{"compound": "Br4 Gd3 La1 O4", "space_group": "#38", "method": "r2SCAN+rVV10", "hole mass parallel to the c-axis [m0]": 2.0, "hole effective mass along [100] [m0]": 2.3, "hole effective mass along [010] [m0]": 3.1}
{"compound": "Cs2CaSnCl6", "space_group": "Fm-3m", "method": "r2SCAN+rVV10", "occupied Cl 3p band center relative to the valence band maximum [eV]": -2.50}